Crystal	Space group	System	Method	Result
Ga4 O8 Sn1	C2/m, No. 12	at a temperature of 600 K	r²SCAN	median velocity of phonons carrying heat along the best-conducting direction 2.7 km/s; median lifetime of the phonons responsible for heat conduction along the easiest heat-flow direction 3.6 ps
Ca3 O6 Rh1 Sc1	R-3c, No. 167	at a temperature of 300 K	r²SCAN	κ-weighted median phonon group velocity for transport along the least conductive direction 2.5 km/s; median lifetime of heat-carrying phonons along the direction of lowest thermal conductivity 3.4 ps
F1 Mn1 O1	C2/m, No. 12	at a temperature of 600 K	r²SCAN+U	κ-weighted median phonon group velocity for transport along the least conductive direction 2.0 km/s; median lifetime of heat-carrying phonons along the direction of lowest thermal conductivity 2.0 ps
ZnSeO3	P21/c	at 600 K	r²SCAN	median velocity of phonons carrying heat along the best-conducting direction 1.8 km/s; median lifetime of the phonons responsible for heat conduction along the easiest heat-flow direction 3.9 ps
Ag1 Fe1 O8 Se2	C2/m, No. 12	at a temperature of 300 K	r²SCAN+U	κ-weighted median phonon group velocity for transport along the least conductive direction 0.97 km/s; median lifetime of heat-carrying phonons along the direction of lowest thermal conductivity 1.0 ps
C49 titanium disilicide	Cmcm, No. 63	at a temperature of 300 K	r²SCAN	median velocity of phonons carrying heat along the best-conducting direction 2.9 km/s; median lifetime of the phonons responsible for heat conduction along the easiest heat-flow direction 9.1 ps
Ce1 K1 Se4	P4/nbm, No. 125	at a temperature of 300 K	r²SCAN+rVV10	κ-weighted median phonon group velocity for transport along the least conductive direction 1.1 km/s; median lifetime of heat-carrying phonons along the direction of lowest thermal conductivity 11 ps
S1 Se2	C2, No. 5	at a temperature of 600 K	r²SCAN+rVV10	median velocity of phonons carrying heat along the best-conducting direction 1.9 km/s; median lifetime of the phonons responsible for heat conduction along the easiest heat-flow direction 2.3 ps
Sc4 Se1 Te5	C2/m, No. 12	at a temperature of 600 K	r²SCAN+rVV10	median velocity of phonons carrying heat along the best-conducting direction 1.3 km/s; median lifetime of the phonons responsible for heat conduction along the easiest heat-flow direction 6.1 ps
Co2Mn3O8	Pmn21	at 300 K	r²SCAN+U	median velocity of phonons carrying heat along the best-conducting direction 3.4 km/s; median lifetime of the phonons responsible for heat conduction along the easiest heat-flow direction 17 ps
Bi1 I1 O2 Sr1	Cmcm, No. 63	at a temperature of 600 K	r²SCAN	κ-weighted median phonon group velocity for transport along the least conductive direction 1.2 km/s; median lifetime of heat-carrying phonons along the direction of lowest thermal conductivity 11 ps
As2O5	P41212	at 600 K	r²SCAN	median velocity of phonons carrying heat along the best-conducting direction 2.7 km/s; median lifetime of the phonons responsible for heat conduction along the easiest heat-flow direction 2.3 ps
In1 P3 Sr3	Pnma, No. 62	at a temperature of 300 K	r²SCAN+rVV10	κ-weighted median phonon group velocity for transport along the least conductive direction 1.5 km/s; median lifetime of heat-carrying phonons along the direction of lowest thermal conductivity 19 ps
alpha-VTeO<sub>4</sub>	-	at a temperature of 300 K	r²SCAN+U+rVV10	median velocity of phonons carrying heat along the best-conducting direction 2.5 km/s; median lifetime of the phonons responsible for heat conduction along the easiest heat-flow direction 13 ps
barium yttrium oxide	Pnma, No. 62	at a temperature of 300 K	r²SCAN	κ-weighted median phonon group velocity for transport along the least conductive direction 2.4 km/s; median lifetime of heat-carrying phonons along the direction of lowest thermal conductivity 23 ps
Rb1 Sb2	C2/m, No. 12	at a temperature of 300 K	r²SCAN+rVV10	κ-weighted median phonon group velocity for transport along the least conductive direction 0.87 km/s; median lifetime of heat-carrying phonons along the direction of lowest thermal conductivity 7.7 ps
SmOCl	P4/nmm	at 600 K	r²SCAN	κ-weighted median phonon group velocity for transport along the least conductive direction 1.5 km/s; median lifetime of heat-carrying phonons along the direction of lowest thermal conductivity 4.1 ps
ZnTeO4	C2/c	at 300 K	r²SCAN	κ-weighted median phonon group velocity for transport along the least conductive direction 1.9 km/s; median lifetime of heat-carrying phonons along the direction of lowest thermal conductivity 11 ps
AgFeF5	C2/c	at 300 K	r²SCAN+U	κ-weighted median phonon group velocity for transport along the least conductive direction 1.6 km/s; median lifetime of heat-carrying phonons along the direction of lowest thermal conductivity 1.8 ps
Na1 S2 Sm1	R-3m, No. 166	at a temperature of 600 K	r²SCAN	κ-weighted median phonon group velocity for transport along the least conductive direction 1.9 km/s; median lifetime of heat-carrying phonons along the direction of lowest thermal conductivity 10 ps
La3NS3	Pnma	at 600 K	r²SCAN	median velocity of phonons carrying heat along the best-conducting direction 1.6 km/s; median lifetime of the phonons responsible for heat conduction along the easiest heat-flow direction 2.8 ps
Ge1 Hf1 S4	Cmc2<sub>1</sub>, No. 36	at a temperature of 300 K	r²SCAN+rVV10	κ-weighted median phonon group velocity for transport along the least conductive direction 1.2 km/s; median lifetime of heat-carrying phonons along the direction of lowest thermal conductivity 78 ps
Ga1 S5 Sc1 Sr2	Cmc2<sub>1</sub>, No. 36	at a temperature of 300 K	r²SCAN	median velocity of phonons carrying heat along the best-conducting direction 1.8 km/s; median lifetime of the phonons responsible for heat conduction along the easiest heat-flow direction 5.7 ps
GdCuO3	Pnma	at 600 K	r²SCAN	κ-weighted median phonon group velocity for transport along the least conductive direction 1.8 km/s; median lifetime of heat-carrying phonons along the direction of lowest thermal conductivity 9.2 ps